Simulation summary

Q: What does RPBE give for Ga8P5N3 (space group I4/mmm) (remark: doubtful: it includes the strain energy of another functional's geometry)?
A: The GaN–GaP mixing energy (Fm-3m endmembers as reference) is 279.0 meV/atom.